Computed values

| Crystal | Symmetry | System | Functional | Remark | Formation energy E_f [eV] |
|---|---|---|---|---|---|
| CuP4O11 | P-1 | neutral Cu vacancy, site 2i at 0.26 0.77 0.98, Cu-rich | r2SCAN | - | 4.74 |
| B2 PdIn | - | neutral palladium vacancy defect (Vac_Pd), palladium chemical potential at its upper limit | r2SCAN | - | 0.81 |
| ordered Cd0.75Zn0.25S | P-43m | neutral sulfur vacancy defect (Vac_S), sulfur chemical potential at its upper limit | r2SCAN | - | 2.76 |
| NbPd2 | Immm | neutral palladium vacancy defect (Vac_Pd), palladium chemical potential at its upper limit | r2SCAN | - | 2.30 |
| pseudobrookite-type magnesium dititanate | - | neutral magnesium vacancy defect (Vac_Mg), magnesium chemical potential at its upper limit | r2SCAN | - | 8.71 |
| Ir5ZnIn2B2 | P4/mbm | neutral indium vacancy defect (Vac_In), indium chemical potential at its upper limit | r2SCAN | - | 0.09 |
| yttrium nickelate | Pnma | neutral oxygen vacancy defect (Vac_O), 8d site (0.2, 0.55, 0.7), O-rich conditions | r2SCAN+U | - | 2.21 |
| Zr5C4 | R-3m | neutral carbon vacancy defect (Vac_C), Wyckoff position 6c at (0, 0, 0.3), C-rich limit | r2SCAN | - | 1.58 |
| pyroxmangite (manganese metasilicate) | P-1 | neutral oxygen vacancy defect (Vac_O), 2i site at (0.28, 0.62, 0.13), O-rich conditions | r2SCAN+U | - | 5.45 |
| BaAu3Ge | P4/nmm | neutral barium vacancy defect (Vac_Ba), barium chemical potential at its upper limit | r2SCAN | - | 3.42 |
| VCoSi | Pnma | neutral silicon vacancy defect (Va_Si), silicon chemical potential at its upper limit | r2SCAN | - | 4.10 |
| calcium scandium silicate garnet | - | neutral silicon vacancy defect (Vac_Si), silicon chemical potential at its upper limit | r2SCAN | - | 13.91 |
| tolovkite (IrSbS) | P213 | neutral antimony vacancy defect (Vac_Sb), antimony chemical potential at its upper limit | r2SCAN | - | 4.81 |
| L12 MnPt3 | Pm-3m | neutral Pt vacancy, Pt-rich | r2SCAN | - | 1.83 |
| Lu2Ru2O7 | Fd-3m | neutral Lu vacancy, Lu-rich | r2SCAN | - | 9.20 |
| LaAlGe | I41md | neutral Ge vacancy, Ge-rich | r2SCAN | ends as Al on Ge's site beside a vacancy of Al | 1.79 |
| La2RuAgN | P4/mmm | neutral lanthanum vacancy defect (Vac_La), lanthanum chemical potential at its upper limit | r2SCAN | - | 2.96 |
| Sm4N2S3 | C2/m | neutral S vacancy, site 4i at 0.17 0 0.78, S-rich | r2SCAN | - | 4.88 |
| Ba2IrO4 | I4/mmm | neutral iridium vacancy defect (Vac_Ir), iridium chemical potential at its upper limit | r2SCAN | - | 1.00 |
| ZnV2O6 | Pbcn | neutral V vacancy, V-rich | r2SCAN | - | 11.99 |
| LaScGe | I4/mmm | neutral germanium vacancy defect (Vac_Ge), germanium chemical potential at its upper limit | r2SCAN | - | 3.46 |
| ordered GeSe0.5S0.5 | P21/m | neutral sulfur vacancy defect (Vac_S), sulfur chemical potential at its upper limit | r2SCAN+rVV10 | - | 2.55 |
| GdCuO2 | P63/mmc | neutral copper vacancy defect (Vac_Cu), copper chemical potential at its upper limit | r2SCAN | - | 1.68 |
| LaAl3(BO3)4 | R32 | neutral Al vacancy, Al-rich | r2SCAN | - | 13.32 |
| Zr5Ga3 | P63/mcm | neutral Ga vacancy, Ga-rich | r2SCAN | - | 3.25 |
| ordered Mg0.25Zn0.75S | P-43m | neutral zinc vacancy defect (Vac_Zn), zinc chemical potential at its upper limit | r2SCAN | - | 4.84 |
| InTe | Fm-3m | neutral Te vacancy, Te-rich | r2SCAN+rVV10 | - | 1.45 |
| triple perovskite barium cobalt niobate | - | neutral cobalt vacancy defect (Vac_Co), cobalt chemical potential at its upper limit | r2SCAN+U | - | 4.45 |
| titanium digermanide | P6222 | neutral titanium vacancy defect (Vac_Ti), titanium chemical potential at its upper limit | r2SCAN | - | 3.33 |
| BaGeTeO6 | P-6c2 | neutral germanium vacancy defect (Vac_Ge), germanium chemical potential at its upper limit | r2SCAN | - | 10.21 |
| Heusler YPd2In | - | neutral palladium vacancy defect (Vac_Pd), palladium chemical potential at its upper limit | r2SCAN | - | 1.08 |
| Zr4Zn2N | Fd-3m | neutral zirconium vacancy defect (Vac_Zr), Wyckoff position 16c at (0, 0, 0), Zr-rich limit | r2SCAN | - | 1.52 |